Simulation summary

U₂O₃Cl₄ (space group C2/m)
functional: r2SCAN+rVV10
atomic volume: 26.1 Å³ per atom

RbLi₄Br₅ (space group P2₁)
functional: PBE
net magnetic moment μ: 0.00 Bohr magnetons per atom